ordered SrZr$_{0.5}$Ti$_{0.5}$O$_{3}$ [I4/m], (100) surface, 5.6 Å film
functional: DFT-PBEsol
surface energy σ: 0.99 J/m^2

Ge2As2Te5 [P-3m1], Bi substituting for Te (next to 6 Ge), 20% Bi
functional: rev-vdW-DF2
remark: doubtful
c lattice constant: 16.71 Å

AuBe5-type Ni$_{5}$Zr [F$\bar{4}$3m]
functional: PW91
remark: doubtful
electronic density of states near the Fermi level (within about 0.4 eV): 1.085 states/eV per atom
spin polarization ratio near the Fermi energy: -6.64 %

CrCuSe$_{2}$ [R3m], (11$\bar{2}$0) surface, 5.5 Å film
functional: DFT-PBEsol
mean nearest-neighbour (NN) spacing: 2.369 Å
z$_{max}$ − z$_{min}$ of the slab's atomic positions: 3.987 Å
closest atom–atom distance: 2.316 Å

zinc-blende GaSb [F-43m], (110) surface, 8.8 Å film
functional: DFT-PBE
surface energy σ: 0.45 J/m^2

MoReS$_{2}$Sb [Pm]
functional: DFT-PBEsol
electronic density of states near the Fermi level (within about 0.4 eV): 0.345 states/eV per atom
alloy formation enthalpy from the P21/m parent compounds Mo$_{2}$SbS$_{2}$ and Re$_{2}$SbS$_{2}$: -22.01 meV per atom

Nb2Cr2CN [P4mm], (110) surface, 8.6 Å film
functional: DFT-PBEsol
remark: doubtful
surface energy σ: 2.16 J/m^2

Al$_{2}$As$_{3}$Ga$_{4}$P$_{2}$Sb [Cm]
functional: DFT (r2SCAN)
volume: 22.9 Å^3/atom

low cristobalite (O$_{2}$Si), (001) surface, 8.8 Å film
functional: PBE+D3(BJ)
ionization potential (IP): 8.10 eV
experimental value: O2Si (amorphous): ionisation energy = 9.4 eV

AgLi [P3m1]
functional: DFT-PBE
electronic density of states near the Fermi level (within about 0.4 eV): 0.329 states/eV per atom

ordered Ge$_{0.5}$Si$_{0.5}$C [R3m], (11$\bar{2}$0) surface, 4.7 Å film, hydrogen-capped
functional: HSE06@PBE
computed E$_{g}$: 3.78 eV

O$_{4}$WZn [P2/c], (001) surface, 4.9 Å film
functional: HSE06@PBE
electron affinity χ: 3.27 eV

S$_{2}$Se$_{2}$TaW [P$\bar{6}$m2], neutral W vacancy (VW), 24-atom cell
functional: PBE+D3(BJ)
average outward relaxation of the first-neighbor shell around the defect: 0.054 Å
maximum atomic displacement in the host lattice: 0.094 Å

rutile GeO$_{2}$ [P4$_{2}$/mnm], Ge-site Ag (AgGe), 1 in 8
functional: DFT-PBE
lattice parameter a: 4.561 Å
c lattice constant: 2.927 Å
mean distance between the dopant and its 6 nearest neighbours: 2.043 Å
relative change in volume per atom: 4.054 %

CrPtTe$_{2}$ [P$\bar{3}$m1], (10$\bar{1}$0) surface, 10.9 Å film
functional: HSEsol
remark: doubtful: the cells may differ in a second way, such as a distortion that only some of them made, so their differences needn't come from the stated change
magnetic moment: 0.98 Bohr magnetons per atom

AlO$_{3}$Sc [R3c], (11$\bar{2}$0) surface, 10.1 Å film
functional: DFT-PBE
remark: doubtful: it includes the strain energy of another functional's geometry
surface energy σ: 1.46 J/m^2